1. YRuGa<sub>3</sub> (space group Pm-3m), indium atom occupying a gallium lattice site (10-fold site), 1 in 18: HISS density of states N(E) averaged over approximately E<sub>F</sub> ± 0.4 eV 0.304 states/eV per atom
2. CuAsO<sub>2</sub> (space group P-1), ultrathin sheet, 1 layer: HSE06+D3(BJ) (remark: doubtful: it includes the strain energy of another functional's geometry) ΔH<sub>f</sub> -0.64 eV atom⁻¹
3. CoPTe (010) (space group Pca2<sub>1</sub>), 5.8 Å film: TM (remark: doubtful: it includes the strain energy of another functional's geometry) surface formation energy 0.91 J m⁻²
4. Ruddlesden-Popper strontium orthotitanate (space group I4/mmm), copper atom occupying a titanium lattice site, 1 in 5: DFT-HSE06 (remark: doubtful: it includes the strain energy of another functional's geometry) substitution energy E<sub>sub</sub> 10.94 eV
5. K<sub>2</sub>ZnGe<sub>2</sub>O<sub>6</sub> (space group C222<sub>1</sub>): DFT-r2SCAN calculated widest band gap in the vicinity of the Fermi level 3.599 eV, calculated energy of the lowest unoccupied state relative to the highest occupied state 3.599 eV
6. Au<sub>2</sub>CuIn (space group I-4m2): DFT-r2SCAN density of states N(E) averaged over approximately E<sub>F</sub> ± 0.4 eV 0.279 states/eV per atom
7. BiSO (100) (space group I4/mmm), 5.9 Å film: r2SCAN+D3(BJ)-ATM E<sub>vac</sub> − E<sub>F</sub> 4.19 eV
8. PtIn2 (space group Fm-3m), Sc substituting for In, 1 in 16: DFT-PBEsol density of states N(E) averaged over approximately E<sub>F</sub> ± 0.4 eV 0.437 states/eV per atom
9. MgHfZnCd (space group Pmmm): BLYP calculated VBM–CBM gap 0.00 eV
10. Ti<sub>4</sub>AgC<sub>3</sub> (space group P6<sub>3</sub>/mmc), gold atom occupying a silver lattice site, 16.7% Au: HSE12 density of states N(E) averaged over approximately E<sub>F</sub> ± 0.4 eV 0.254 states/eV per atom
11. Na<sub>4</sub>SiCN<sub>4</sub> (space group C2/m): HSE12s calculated VBM–CBM gap 2.32 eV
12. Hf<sub>3</sub>ZnO (110) (space group Cmcm), 6.4 Å film: vdW-DF-C09 density of states N(E) averaged over approximately E<sub>F</sub> ± 0.2 eV 0.999 states/eV per atom
13. Mn<sub>2</sub>FeB<sub>2</sub> (space group P4/mbm): PBEsol+SOC net spin moment 0.89 μ_B/atom
14. LaPd6Cu6 (space group C2/m), neutral Pd vacancy (site 1 of 3), 26-atom cell: DFT-PBEsol density of states N(E) averaged over approximately E<sub>F</sub> ± 0.4 eV 0.355 states/eV per atom
15. Cd2Zn3S3Se2 (space group R3m): PET-MAD-S 1.6 (machine-learned potential) C44 19.20 GPa, Poisson's ratio (Hill) 0.332
16. LaIrSbO (100) (space group P4/nmm), 8.4 Å film: DFT-r2SCAN surface formation energy 1.03 J m⁻²
17. SrCuInSe<sub>3</sub> (010) (space group P2<sub>1</sub>/m), 4.0 Å film: DFT-r2SCAN ionisation energy 5.28 eV
18. Y<sub>2</sub>Ga<sub>3</sub>Al<sub>3</sub> (space group R-3m): r2SCAN+rVV10 (remark: doubtful: it includes the strain energy of another functional's geometry) ΔH<sub>f</sub> -0.52 eV atom⁻¹
19. Sc5IrIn4 (space group P4/mmm), (110) surface, 8.9 Å film: DFT-r2SCAN (remark: doubtful: a missing or small moment may come from starting with too little spin, or none) largest atomic spin magnetic moment 0.422 μ_B
20. Co<sub>4</sub>PtNi<sub>15</sub> (space group P4/mmm), gallium atom occupying a cobalt lattice site (site 1 of 2), 25% Ga: vdW-DF-C09 density of states N(E) averaged over approximately E<sub>F</sub> ± 0.4 eV 1.350 states/eV per atom, spin polarisation near the Fermi level -56.34 %, net μ<sub>spin</sub> per cell 13.22 μ_B, largest atomic spin magnetic moment 1.638 μ_B
21. Mg<sub>2</sub>ZnAl<sub>3</sub>Sb<sub>3</sub>Te<sub>3</sub> (space group Cm): PET-OMat-S+D3(BJ) (machine-learned potential) ΔH<sub>f</sub> -0.33 eV atom⁻¹
22. W<sub>2</sub>MoSe<sub>2</sub>Te<sub>4</sub> (space group P3m1), neutral antisite tellurium on the selenium sublattice (site 1 of 2), 36-atom cell: DFT-HSE06 calculated widest band gap in the vicinity of the Fermi level 0.809 eV, calculated energy of the lowest unoccupied state relative to the highest occupied state 0.809 eV
23. RhPt<sub>3</sub>Pd<sub>3</sub> (space group R-3): DFT-PBEsol average volume per atom 14.6 Å3/atom
24. Ba<sub>3</sub>Al<sub>2</sub>Sn<sub>2</sub>, (100)-oriented film, about 11 Å thick: DFT-PBEsol a-axis lattice constant 5.144 Å, unit cell dimension b 20.54 Å, average distance from each atom to its closest neighbor 3.048 Å, vertical height h between the lowest and highest atoms 9.507 Å
25. MgZn3Cd2S4Se2 (space group P1): DFT-r2SCAN calculated VBM–CBM gap 2.20 eV
26. MgTiNi (space group P4/nmm): DFT-PBEsol density of states N(E) averaged over approximately E<sub>F</sub> ± 0.4 eV 0.786 states/eV per atom
27. HfZrTa<sub>2</sub>Se<sub>8</sub> (space group C2/m): optB88-vdW (remark: doubtful: it includes the strain energy of another functional's geometry) ΔH<sub>f</sub> -1.12 eV atom⁻¹
28. BaSrSI<sub>2</sub> (space group P1): HSE06+D3 calculated VBM–CBM gap 3.84 eV
29. InGaSSe (space group R3m), neutral vacant indium site (next to 1 Ga and 3 S), 32-atom cell: r2SCAN+D3(BJ)-ATM net μ<sub>spin</sub> per cell 0.989 μ_B, largest atomic spin magnetic moment 0.138 μ_B
30. In<sub>4</sub>Ga<sub>4</sub>Se<sub>7</sub>Te (space group Pm), lead atom occupying an indium lattice site (site 1 of 4), 1 in 8: GAM (remark: doubtful: it includes the strain energy of another functional's geometry) substitution energy E<sub>sub</sub> 1.01 eV
31. Ge<sub>3</sub>As<sub>2</sub>P (space group C2/m): r2SCAN+D3(BJ) orientationally averaged effective hole mass (harmonic average) 0.316 m₀
32. Sr<sub>6</sub>Pt<sub>2</sub>Pd (space group P-31m): DFT-PBEsol K<sub>0</sub> 30 GPa